Formula & System & Method & Remark & Result \\
\hline
Gd-doped polar orthorhombic ZrO$_2$ (Pca2₁) with Gd on 6.25% of cation sites and charge-compensating vacancies on 1.56% of O sites & fully relaxed, one Zr$_{30}$Gd$_2$O$_{63}$ SQS, uniform switching through the tetragonal P4_2/nmc structure & PBEsol & not checked against measurements & switching barrier 27.9 meV per formula unit; energy of the reversed state relative to the start, with the dopants left in place 14.2 meV per formula unit; spontaneous polarization (half the charge switched along c) 48.6 μC/cm² \\
In-doped polar orthorhombic Hf$_{0.5}$Zr$_{0.5}$O$_2$ (Pca2₁) with In on 18.8% of cation sites and charge-compensating vacancies on 4.69% of O sites & stress-free, one SQS (Hf$_{13}$Zr$_{13}$In$_6$O$_{61}$), homogeneous switching, polar layers become spacers and spacers become polar & r²SCAN+rVV10 & not checked against measurements; the polar phase is strongly distorted; a more distorted form of the stress-free polar phase is lower & switching barrier 40.6 meV per formula unit; energy of the reversed state relative to the start, with the dopants left in place 39.8 meV per formula unit; spontaneous polarization (half the charge switched along c) 38.3 μC/cm² \\
polar o-HfO$_2$ with 3.12% of the cations replaced by Si & stress-free, one SQS (Hf$_{31}$SiO$_{64}$), homogeneous switching, polar layers become spacers and spacers become polar & LDA & not checked against measurements; another path to the same state is lower & switching barrier 102.5 meV per formula unit \\
In-doped wurtzite AlN with In on 16.7% of cation sites & (0001) film, +2% biaxial strain, one Al$_{40}$In$_8$N$_{48}$ SQS, lowest-barrier unconstrained switching path found, 48 f.u. & LDA & not checked against measurements & switching barrier 85.3 meV per formula unit \\
Hf$_{0.5}$Zr$_{0.5}$O$_2$ with molybdenum on 12.5% of its cation sites and charge-compensating vacancies on 6.25% of its cation sites, in the polar orthorhombic Pca2_1 phase & stress-free, single Zr$_{14}$Hf$_{12}$Mo$_4$O$_{64}$ special quasirandom structure, lowest-barrier path found without constraints for polarization reversal in 32 formula units & r2SCAN & not checked against measurements & switching barrier 34.7 meV per formula unit \\
Y-doped polar orthorhombic Hf$_{0.5}$Zr$_{0.5}$O$_2$ (Pca2₁) with Y on 6.25% of cation sites and charge-compensating vacancies on 1.56% of O sites & stress-free, one SQS (Hf$_{15}$Zr$_{15}$Y$_2$O$_{63}$), homogeneous switching, polar layers become spacers and spacers become polar & r²SCAN+rVV10 & not checked against measurements & switching barrier 48.5 meV per formula unit; energy of the reversed state relative to the start, with the dopants left in place 16.9 meV per formula unit; spontaneous polarization (half the charge switched along c) 48.5 μC/cm² \\
polar orthorhombic (Pca21) Hf0.5Zr0.5O2 with Gd on 6.25% of the cation sites, Ce on 3.12% of the cation sites and compensating vacancies on 1.56% of the O sites & stress-free, one quasi-random Zr15Hf14Gd2CeO63 cell, lowest unconstrained path found for polarization reversal in 32 formula units & LDA & not checked against measurements & switching barrier 30.7 meV per formula unit \\
ZnO (wurtzite), Li content 16.7% and B content 16.7% of cation sites & stress-free, single Zn$_{32}$Li$_8$B$_8$O$_{48}$ special quasirandom structure, lowest-barrier path found without constraints for polarization reversal in 48 formula units & HSE06 on r²SCAN+rVV10 geometries & not checked against measurements & switching barrier 59.7 meV per formula unit \\